Crystal; Symmetry; System; Functional; Result
trigonal InAl3P3Bi; P3m1, trigonal; -; PBEsol; volume 24.1 Å³ per atom
MnCoB; Ima2; -; PBEsol; volume 8.6 Å³ per atom
MgCaScIn; F-43m; -; r²SCAN+rVV10; volume 25.1 Å³ per atom
tetragonal Al4NiSi; P4/mmm, tetragonal; -; SCAN+rVV10; near-Fermi-level density of states (DOS, window half-width ≈ 0.2 eV) 0.292 states/eV per atom
rhombohedral ZnPb3S2Te2; R3m, rhombohedral; -; PBEsol; electron effective mass m* 0.55 m₀
tetragonal Pd2PtMg; P4/mmm, tetragonal; -; r²SCAN; ρλ figure of merit for c-axis transport 6.277 10⁻¹⁶ Ω m²
rhombohedral ordered CdSnS1.5Se0.5; R3m, rhombohedral; -; PET-OMAD-S (machine-learned potential); incompressibility 65 GPa
cubic PtIrGe; F-43m, cubic; -; PBEsol; "near-Fermi-level density of states (DOS, window half-width ≈ 0.2 eV) 0.312 states/eV per atom; Fermi-surface average of v_F 9.899 10⁵ m/s; G_VRH 78.16 GPa; polycrystalline Young's modulus (Hill) 211.1 GPa; elastic constant C11 382.0 GPa; elastic constant C12 161.1 GPa"
trigonal ordered InP0.25Sb0.75; P3m1, trigonal; -; mBEEF; near-Fermi-level density of states (DOS, window half-width ≈ 0.2 eV) 0.038 states/eV per atom
hexagonal GaRuZr; P-62m, hexagonal; -; PET-OMat-S (machine-learned potential); lowest zone-center optical phonon frequency (negative if imaginary) 94.30 cm^-1
TaAl2; Pmmn; -; PBEsol; "near-Fermi-level density of states (DOS, window half-width ≈ 0.2 eV) 0.516 states/eV per atom; direction-averaged ω_p 5.991 eV; orientation-averaged ρλ product 9.523 10⁻¹⁶ Ω m²"
hexagonal Ga2Pd3Ba; P6/mmm, hexagonal; -; r²SCAN; volume 19.2 Å³ per atom
trigonal ordered LiNbSe1.5S0.5; P3m1, trigonal; -3% strain applied along the [11-20] axis; PBEsol; calculated direct gap E_g,dir 1.339 eV
triclinic AlPO2S2; P1, triclinic; -; LDA; calculated direct gap E_g,dir 3.511 eV
rhombohedral Mg2Ti3; R-3m, rhombohedral; (0001) plane strained biaxially by -2.4%, remaining dimensions unchanged; r²SCAN; "mean nearest-neighbour distance 2.838 Å; shortest Ti–X distance (X in the first shell) 2.829 Å; distance from titanium to the furthest atom in its first coordination sphere 2.955 Å"
alpha-strontium metasilicate; -; (001) plane strained biaxially by +3.6%, remaining dimensions unchanged; r²SCAN; "mean nearest-neighbour distance 1.806 Å; shortest Si–X distance (X in the first shell) 1.597 Å; distance from silicon to the furthest atom in its first coordination sphere 1.685 Å"
monoclinic AlBN2; Cm, monoclinic; (010) biaxial strain, ε = +1%; SCAN+rVV10; volume 8.7 Å³ per atom
rhombohedral ordered CdS0.2Se0.6Te0.2; R3m, rhombohedral; +2.4% strain along [11-20], no Poisson relaxation; PBEsol; lowest zone-center optical phonon frequency (negative if imaginary) 22.71 cm^-1
CuCoPd2As2; P-4m2; -; r²SCAN; "ρ_calc 9.332 g/cm³; mean nearest-neighbour distance 2.439 Å; a-axis lattice constant 3.749 Å; c lattice constant 6.141 Å; average Cu-site bond length (12 nearest neighbors) 2.636 Å"
cubic BiCoTi; F-43m, cubic; -; PBEsol; "directionally averaged long-wavelength refractive index 4.708; optical birefringence (extraordinary minus ordinary) 0.000"
Ga6AlAs7; I-4m2; -; GFN1-xTB (tight binding); volume 23.7 Å³ per atom
tetragonal GaMg2AgS4; I-42m, tetragonal; at the lattice parameters of AgCd2GaS4; r²SCAN; calculated VBM–CBM gap 2.40 eV
orthorhombic rubidium tetrafluoroaurate; Immm, orthorhombic; -; r²SCAN; static relative permittivity 5.5
orthorhombic PdCaO3; Cmcm, orthorhombic; -; LDA; calculated VBM–CBM gap 0.70 eV